## AlAgMgSe3 in Cm, no. 8, [010] axis strained uniaxially by -1%
GW (G0W0@HSE06) results
computed smallest direct gap: 2.482 eV